clean AlN(101̄0), surface Al atom (bonded to 3 N, and to N of the adsorbate; level with the adsorbate-free surface's top heavy atom) beside intact adsorbed NH3, at a coverage of 1.08/nm²
functional: r2SCAN+rVV10
shortest Al–N bond length: 1.79 angstrom
max. Al-N bond distance: 1.89 angstrom
Al–N bond length to the adsorbate: 1.99 angstrom